Computed values

With r2SCAN, we obtain for LaPt [Cmcm, No. 63] a cell volume per atom of 25.3 Å³/atom.
With PBE, we obtain for LaPdAuInBi [P4/nmm, No. 129] a cell volume per atom of 25.0 Å³/atom.